DFT results

| Compound | Space group | Theory | Remark | Highest-frequency Γ mode without LO–TO splitting [cm-1] |
|---|---|---|---|---|
| SnGeSeTe | Pmm2, orthorhombic | PBEsol | without LO-TO splitting | 158 |